the gas-phase bond fission of ClNO₂ yielding ClNO + O was studied in CCSD(T)//ωB97X-D3(BJ) (remark: not checked against measurements), where its BDE at 0 K equals 2.89 eV.